{"formula": "Hf2Si2O5N2 in the amorphous state", "case": "reaction Si-O + HBr → Si-Br + H-O of one molecule with one Si-O bond, attack on Si in one SiO4 unit, breaking a representative 1.59 Å bond to the O that bridges 1 Si and 1 Hf at 129°", "xc": "PBE0-D3(BJ) on r²SCAN+rVV10 geometries", "remark": "a learned potential made the glass; the molecule splits at another bond first; the attacked bond doesn't fully break", "computed cell bandgap at the Γ point after the reaction [eV]": 5.31}
{"formula": "amorphous InGaZnO4", "case": "reaction In-O + HBr → In-Br + H-O of one molecule with one In-O bond, at one 2.08 Å bond picked as typical, with the attacked In bonded to 6 O, and the leaving O to 2 Ga and 2 In at angles of 104°, 122° and 131° to the bond", "xc": "PBE0-D3(BJ) on r²SCAN+rVV10 geometries", "remark": "a learned potential made the glass; the molecule falls apart with no barrier; the attacked bond doesn't fully break", "computed cell bandgap at the Γ point after the reaction [eV]": 3.29}
{"formula": "MgAl2O4 in the amorphous state", "case": "reaction Mg-O + HF → Mg-F + H-O of one molecule with one Mg-O bond, one reaction site selected for a low transition state, bond length 1.96 Å, 5 O on the attacked Mg, 2 Al and 1 Mg on the leaving O, angles to that bond at O of 109° and 133°", "xc": "PBE0-D3(BJ) on r²SCAN+rVV10 geometries", "remark": "a learned potential made the glass", "computed Eg(Γ) before the molecule arrives [eV]": 6.06, "computed band gap Eg of the simulation cell (Γ point, pre-reactive complex) [eV]": 6.17}
{"formula": "SrTiO3 in the amorphous state", "case": "reaction Sr-O + HCl → Sr-Cl + H-O of one molecule with one Sr-O bond, at one 2.48 Å bond chosen for a low-lying TS, where the attacked Sr has 7 O neighbors and the leaving O has 1 Ti and 3 Sr, at 96°, 98° and 156° to the bond", "xc": "PBE0-D3(BJ) on r²SCAN+rVV10 geometries", "remark": "a learned potential made the glass; the molecule falls apart with no barrier; the attacked bond doesn't fully break", "computed cell bandgap at the Γ point after the reaction [eV]": 5.33}